Simulation summary

vdW-DF-C09 run on NiGe4 (101) surface [P4/nbm], 3.8 Å thick film (remark: doubtful) finished: electronic density of states near the Fermi level (within about 0.2 eV) = 0.559 states/eV per atom